Computed values

formula	case	theory	remark	result
(101)-oriented α-cristobalite SiO2 with a single-silanol surface concentration of 4.9 × 10¹⁴ cm⁻²	Al atom (bonded to 3 C, and to O of the surface) of intact adsorbed Al(iBu)3, adsorbate coverage of 0.61 per nm²	r2SCAN+rVV10	-	minimum bond distance r_min(Al–C) 1.98 Å; max. Al-C bond distance 2.01 Å; length of the Al-O bond to the substrate 1.97 Å; height above the topmost non-hydrogen atom of the adsorbate-free surface 1.8 Å
bare amorphous Al2O3 substrate	Al atom (in C2H6Al; bonded to 2 C, and to 2 O of the surface) of reacted AlMe3 (split into C2H6Al (on Al and O) and CH3 (on Al)), adsorbate coverage of 0.90 per nm²	r2SCAN+rVV10	one small patch, and a learned potential made the glass; other products may be lower	minimum bond distance r_min(Al–C) 1.93 Å; max. Al-C bond distance 2.06 Å; closest Al–O contact distance to the surface 1.81 Å; maximum Al–O bond distance to the substrate 1.83 Å; height above the topmost non-hydrogen atom of the adsorbate-free surface 1.1 Å